First-principles data

[MS-PBEl] Cu8Pd, (100)-oriented film, approximately 12 Å thick, {110} in cubic notation (remark: doubtful): DOS near EF (about ±0.2 eV) = 0.335 states/eV per atom